{"compound": "ordered Hg0.5Zn0.5Se", "space_group": "P3m1", "system": "substitutional antimony on the selenium site (next to 3 Hg and 1 Zn), 1/16 substitution", "method": "vdW-DF-C09", "remark": "doubtful: the moment doesn't fit the electron count, so bands are partly filled on this k-mesh", "net spin moment of the cell [μB]": 0.667, "largest spin moment on one atom [μB]": 0.220}
{"compound": "(10-10) hexagonal rhenium diboride surface", "system": "7.5 Å thick film", "method": "PBE", "theoretical band gap [eV]": 0.00}
{"compound": "(010) SnGe4Se2Te3 surface", "space_group": "Cm", "system": "8.2 Å thick film", "method": "PBEsol", "surface energy [J/m2]": 0.32}
{"compound": "Sn2Ge2Se3Te", "space_group": "Pm", "method": "rev-vdW-DF2", "lattice constant a [Å]": 4.301, "lattice constant b [Å]": 4.163, "lattice constant c [Å]": 11.99, "density [g/cm³]": 5.852, "mean distance to the nearest neighbour [Å]": 2.721, "β of the conventional cell [°]": 99.01}